* BaSbO3 (R-3), on the lattice of BaBiO3: r2SCAN meta-GGA lowest optical-branch frequency at the BZ center (negative for an imaginary mode) -63.74 1/cm
* CsKGa2Pb2 (P4mm): SevenNet-0 (machine-learned potential) lowest optical-branch frequency at the BZ center (negative for an imaginary mode) 25.33 1/cm